At the r2SCAN meta-GGA level, Ga3CuPt2 (R-3c) shows a main component Vzz of the EFG tensor at Pt of -27.8 ×10²¹ V/m² and a (Vxx − Vyy)/Vzz at the Pt site of 0.00.
According to r2SCAN meta-GGA, Zn3AgPt2 (P4/mmm) has a main component Vzz of the EFG tensor at Pt of 16.0 ×10²¹ V/m² and a (Vxx − Vyy)/Vzz at the Pt site of 0.00.
At the r2SCAN meta-GGA level, AlIrCaSi2 (I-4m2) shows a main component Vzz of the EFG tensor at Ir of -5.82 ×10²¹ V/m² and a (Vxx − Vyy)/Vzz at the Ir site of 0.00.
At the r2SCAN meta-GGA level, AlGaPt2Ca (I-4m2) shows a main component Vzz of the EFG tensor at Pt of -17.6 ×10²¹ V/m² and a (Vxx − Vyy)/Vzz at the Pt site of 0.08.
At the r2SCAN meta-GGA level, Hg2Th (P63/mmc) shows a main component Vzz of the EFG tensor at Th of -3.34 ×10²¹ V/m², a magnitude of CQ(Th) of 251 MHz, a highest-frequency Th NQR line of 75.3 MHz, a main component Vzz of the EFG tensor at Hg of 10.7 ×10²¹ V/m² and a (Vxx − Vyy)/Vzz at the Hg site of 0.00.
According to r²SCAN+rVV10, gold cyanide (P6mm) has a main component Vzz of the EFG tensor at Au of -66.6 ×10²¹ V/m², a (Vxx − Vyy)/Vzz at the Au site of 0.00, a magnitude of CQ(Au) of 880 MHz, a highest-frequency Au NQR line of 440 MHz and a main component Vzz of the EFG tensor at C of -5.33 ×10²¹ V/m².
According to r2SCAN meta-GGA, ZnAuIrMg (Pmmm) has a main component Vzz of the EFG tensor at Ir of 9.90 ×10²¹ V/m² and a (Vxx − Vyy)/Vzz at the Ir site of 0.50.
At the r2SCAN meta-GGA level, SnIrBa (C2/m) shows a main component Vzz of the EFG tensor at Ir of 26.4 ×10²¹ V/m² and a (Vxx − Vyy)/Vzz at the Ir site of 0.30.